| Formula | System | Method | Remark | Mean reaction energy (from zero up to this coverage) [eV] |
|---|---|---|---|---|
| Cl-adsorbed AlN(10-10) (θ = 13.0 Cl/nm², initially adsorbate-free surface) | reaction HCl(g) → Cl(surface) + 1/2 H2(g), A = 0.93 nm² per surface cell | HSE06//r2SCAN+rVV10 | not checked against measurements; a rebuilt layer, which a real surface needn't reach | -0.19 |